Computed values

crystal & system & functional & ²⁷Al C$_{Q}$ [MHz] & spin density integrated over the atom's Voronoi cell [electrons] \\
\hline
theta-aluminum oxide & Hf–Mg defect pair (Hf$_{\mathrm{Al}}$–Mg$_{\mathrm{Al}}$), charge -1, spin 1/2, on the Al site with 6 O at a mean 1.93 Å and the Al site with 6 O at a mean 1.93 Å, about C1 symmetry, nucleus: Al with 4 O at 1.75 to 1.80 Å, 3.01 Å from the atom with the most spin & DD-PBE0 on HSE06 geometries & -5.69 & 0.092 \\
AlN (aluminum nitride) & Hf–Si defect pair (Hf$_{\mathrm{Al}}$–Si$_{\mathrm{Al}}$), charge -1, spin 1/2, about Cs symmetry, nucleus: Al with 4 N at 1.86 to 1.89 Å, 3.36 Å from the atom with the most spin, mean of 2 alike & r2SCAN on HSE06 geometries & -2.01 & 0.008 \\